First-principles data

Crystal; Case; Functional; Remark; Electron Schottky barrier shift (positive if the effective work function rises) [eV]
H_i in an m-HfO2(001) stack with TiN(111) electrodes on both sides; at a depth of 2.8 Å into the electrode from interface 1, 6.3×10¹³ cm⁻²; PBEsol; "one site in one model; the oxide holds a little charge at the Fermi level; only its sign was checked against measurements"; 0.02